Sn2TiSe4Te2 (space group C2/m) (at 3 GPa) was studied in rVV10, where its longest Te–X distance (X = first-shell neighbor) equals 2.862 Å and its volume strain εV equals -8.945 %.